Within RPBE on rescaled r²SCAN geometries, cleavage through a sheet of Bi on Mo sites in the (100) plane of Mo (Im-3m, No. 229) (bismuth sheet concentration 2.52/nm², equivalent to 1 in every 4 primitive planar cells, neutral supercell, split at an interlayer distance of 1.58 Å) (remark: not checked against measurements; may be of another magnetic state) is found to have a relaxed cleavage energy (sum over both faces) of 4.23 J/m². CH₃CH₂OH* → CH₃CH₂O* + H* on Ru(0001) at a MeCp precoverage of 1.9 nm⁻² (slab cell with a surface area of 1.59 nm²) was studied in rev-vdW-DF2, where its O-H bond length in the transition state (breaking bond) equals 1.41 Å, its imaginary frequency of the transition state (magnitude, rigid slab) equals 1138 1/cm, its net Bader charge on the adsorbate in the activated complex equals -0.40 e and its ΔZPE‡ (forward) equals -0.23 eV. Within RPBE ΔSCF on r²SCAN+rVV10 geometries, a C atom (in C2H6N; bonded to 3 H and N; one of 2 alike) of the adsorbed product of the step Ti(NMe2)4 → Ti(NMe2)3* + NMe2* on 0.5 ML O(3-fold hollow)/W(110)-(2×1) (at a coverage of 0.88/nm²) (remark: not checked against measurements; the product may have lower forms) is found to have a core-level C 1s binding-energy shift (relative to C bonded to 3 H and N in gaseous Ti(NMe2)4, a mean over 8 such atoms, after adding the adsorbate-free surface's work function) of -0.59 eV. nickel interstitial in amorphous MgSiO₃ (total charge -1, EF halfway between the band edges, sample mean over cells with the metal at each cell's lowest-energy site) was studied in DD-PBE0 on r²SCAN geometries (remark: not checked against measurements; a learned potential made the glass), where its solution energy relative to a free Ni atom equals 0.64 eV. The band of the symmetric C-H stretch of CH3 bonded to Si (3 modes per cell) at the reacting site after the step Si-H* + SiMe3(NMe2) → Si-SiMe3* + HNMe2 on H-terminated 4H-SiC(0001) (one H per surface Si atom) (1.0 nm² per periodic cell) was studied in DFT (PBEsol) (remark: not checked against measurements; the product may have lower forms), where its out-of-plane IR intensity per cell equals 11 km/mol. V_O with 2 added H near the a-HfO₂/a-SiO₂ interface (distance from interface 1 into the amorphous HfO₂: 5.5 Å) was studied in HSE06 hybrid DFT (remark: one site in one model), where its total spin magnetization in charge state +2 equals 0.00 μ_B. molybdenum interstitial in amorphous Hf₂Si₂O₅N₂ (total charge +1, EF halfway between the band edges, sample mean over cells with the metal at each cell's lowest-energy site) was studied in HSE06 on r²SCAN geometries (remark: not checked against measurements; a learned potential made the glass), where its solution energy relative to a free Mo atom equals -2.68 eV. A Ga atom (bonded to 5 O at 1.84 to 2.09 Å) in Ga₂O₃ with an amorphous structure (undefected host, quenched structure no. 6) was studied in HSE06 on r²SCAN geometries (remark: such values missed their lab check; a learned potential made the glass), where its nuclear quadrupole coupling constant C_Q of ⁷¹Ga equals 9.3 MHz. The etch step SF4(g) → F (on 3 Mo) + SF3 (near the surface, with no covalent bond to it) (SF4 breaking its S-F bond) on monolayer MoS₂ with one in 16 top-layer S atoms missing (A_cell = 1.40 nm²) was studied in RPBE//r²SCAN+rVV10 (remark: not checked against measurements), where its reactant adsorption energy (negative if bound) equals 0.18 eV. Within PBE0-D3(BJ)/SMD//B3LYP-D4, the attack of OH⁻(aq) that breaks the Ge–O bond of GeF₃-OSi(OH)₃ (a cluster representing germanium silicate) (explicit solvation by 3 further H2O, 1 mol dm⁻³ etchant, by an associative mechanism) (remark: this method missed its lab check) is found to have a ΔG of the fifth intermediate (adduct) vs. separated reactants at 25 °C of -100.0 kJ/mol, a Gibbs free energy of TS6 (Ge-O bond cleavage) relative to the separated reactants at 25 °C of -97.9 kJ/mol and a Gibbs free energy of the product complex relative to the separated reactants at 25 °C of -121.6 kJ/mol. Within r²SCAN with half a core hole, an O atom (neighbours In at 2.06 Å (which has 5 O), In at 2.08 Å (4 O), In at 2.09 Å (5 O)) in a-InZnO (In:Zn = 1:2) (no defects, quench #2, broadening = 1 eV, energy calibrated to expt. ZnO peak) (remark: not checked against measurements; a learned potential made the glass) is found to have an O K-edge XAS peak cross-section (1st of 2 peaks) of 1.05 Mb and an O K-edge absorption cross section at the 2nd of 2 peaks of 1.03 Mb. A Cl atom (in Cl3Si; bonded to Si) of the adsorbed product of the step SiCl4 → SiCl3* + Cl* on Co(0001) (clean surface) (at a coverage of 1.19/nm²) was studied in r²SCAN on r²SCAN+rVV10 geometries (remark: the product may have lower forms), where its Bader charge on Cl in the ground state equals -0.73 e, its Q_Bader of Cl (final state, incl. core-hole charge) equals -0.05 e and its adsorbate Bader electron gain in the core-hole state (overstates charge transfer) equals 0.73.